First-principles data

With GGA-PBEsol, we obtain for a neutral silicon-site vacancy (site 3 of 8) in monoclinic GeSi₂ (Cm) (supercell of 36 atoms) (remark: doubtful: the moment doesn't fit the electron count, so bands are partly filled on this k-mesh) a net spin moment of the cell of 0.500 μB and a largest spin moment on one atom of 0.092 μB.

Calculations on fluorine incorporated on the oxygen sublattice (next to 1 Nb and 2 V) in monoclinic VWNb₂O₈ (P2/m) (with 6.25% fluorine) with HSE (remark: doubtful: the cells may differ in a second way, such as a distortion that only some of them made, so their differences needn't come from the stated change) yield a net spin moment of the cell of 1.947 μB and a largest spin moment on one atom of 0.642 μB.

With WC, we obtain for neutral interstitial hydrogen in monoclinic GaIn₄P₂As₃ (Cm) (supercell of 30 atoms) (remark: doubtful) a net spin moment of the cell of 0.263 μB and a largest spin moment on one atom of 0.070 μB.

Calculations on manganese incorporated on the iron sublattice in ε-FeSi (with 12.5% manganese) with mBJ yield a net spin moment of the cell of 8.983 μB and a largest spin moment on one atom of 2.359 μB.

With r²SCAN, we obtain for a neutral O vacancy in CoAl2O4 (Fd-3m) (56-atom cell) a net spin moment of the cell of 0.000 μB and a largest spin moment on one atom of 2.434 μB.

With GGA-PBEsol, we obtain for arsenic incorporated on the selenium sublattice in a sheet of Al₂SeS (sublattice concentration 1/9) (remark: doubtful) a net spin moment of the cell of 1 μB.

Calculations on a neutral As vacancy in AlAs (I-4m2) (under +1.5% of biaxial strain in the (001) plane, 32-atom cell) with PBE0 (remark: doubtful: the k-mesh, or the interpolation on it, may be too coarse) yield a net spin moment of the cell of 0.000 μB and a largest spin moment on one atom of 0.000 μB.

Calculations on a neutral gallium-site vacancy (site 3 of 3) in rhombohedral AlGa₃O₆ (R3) (supercell of 40 atoms) with GGA-PBE yield a net spin moment of the cell of 2.999 μB and a largest spin moment on one atom of 0.391 μB.

With DFT-LDA, we obtain for cadmium incorporated on the gallium sublattice in rhombohedral GaInSc₂O₆ (R3) (sublattice concentration 1/4) a net spin moment of the cell of 1 μB and a largest spin moment on one atom of 0.138 μB.

With HSE, we obtain for a neutral Tl vacancy in a sheet of Tl2O (36-atom cell) (remark: doubtful) a net spin moment of the cell of 1 μB.

With GGA-PBE, we obtain for Mg substituting for In in Zn3InGaO6 (R3m) (1 in 4) (remark: doubtful) a net spin moment of the cell of 0.366 μB and a largest spin moment on one atom of 0.031 μB.

Calculations on P substituting for O in Li8S3O (Pm-3m) (1 in 4) with r²SCAN yield a net spin moment of the cell of 1 μB and a largest spin moment on one atom of 0.303 μB.

Calculations on tellurium incorporated on the antimony sublattice in orthorhombic Al₄As₃Sb (Pmm2) (sublattice concentration 1/4) with GGA-PBEsol (remark: doubtful) yield a net spin moment of the cell of 0.084 μB and a largest spin moment on one atom of 0.001 μB.

Calculations on boron incorporated on the carbon sublattice (next to 3 Si and 1 Ti) in trigonal Ti₂HfSi₃C₆ (P31m) (with 16.7% boron) with TASK yield a net spin moment of the cell of 0.997 μB and a largest spin moment on one atom of 0.234 μB.

With GGA-PBEsol, we obtain for a neutral scandium-site vacancy (site 1 of 2) in monoclinic InSc₃Y₂N₆ (C2/m) (supercell of 24 atoms) (remark: doubtful) a net spin moment of the cell of 0.369 μB and a largest spin moment on one atom of 0.115 μB.

With r²SCAN, we obtain for Sn substituting for Bi in monoclinic BiVO4 (C2/c) (1 in 4) a net spin moment of the cell of 0.997 μB and a largest spin moment on one atom of 0.314 μB.